| formula | space group | system | theory | remark | total magnetic moment per atom [μ_B/atom] |
|---|---|---|---|---|---|
| Zn4FeMn | #123 | uniaxially strained by -0.8% along [100] | LDA | - | 0.8 |
| CrCoPd2 | P4/mmm | - | HISS | doubtful: it relaxed to a cell whose proportions differ from the given one's by over 8% | 1.6 |
| Ni2Sc2Te | #187 | constrained to the Y2Ni2Te lattice | LDA+U+SOC | - | 0.0 |
| MnAg2GeS4 | #82 | - | HLE17 | - | 0.0 |